First-principles data

| Compound | Space group | Case | Theory | Remark | Minimum optical phonon frequency ω$_{min}$ at the Γ point (imaginary modes negative) [cm⁻¹] |
|---|---|---|---|---|---|
| 1T-PtS$_2$ | P$\bar{3}$m1, trigonal | - | LDA | doubtful: it relaxed to a cell whose proportions differ from the given one's by over 8% | 297.1 |
| Pt$_2$Si (platinum silicide) | Immm, orthorhombic | constrained to the Cu$_2$Si lattice | PET-OMAD-S (machine-learned potential) | - | 151.7 |